Simulation summary

With r2SCAN on HSE06 geometries, we obtain for Mo on Hf's site in monoclinic HfO2 (space group P21/c) (charge -3, spin 1/2, about C1 symmetry, nucleus: O with 2 Hf at 1.99 to 2.08 Å and 1 Mo at 2.21 Å, 2.21 Å from the atom with the most spin) (remark: this charge is never the stable one; in a test radical the isotropic part was over 25% off the all-electron value) a ¹⁷O Fermi contact term of 0.15 MHz and a ¹⁷O dipolar hyperfine coupling T (A∥ = a_iso + 2T) of -1.16 MHz.
With r2SCAN on HSE06 geometries, we obtain for N on O's site next to Sn on Si's site in alpha-quartz SiO2 (space group P3221) (charge 0, spin 1/2, about C1 symmetry, nucleus: O with 2 Si at 1.60 Å, 2.64 Å from the atom with the most spin) (remark: in a test radical the isotropic part was over 25% off the all-electron value) a ¹⁷O Fermi contact term of -4.08 MHz and a ¹⁷O dipolar hyperfine coupling T (A∥ = a_iso + 2T) of -1.75 MHz.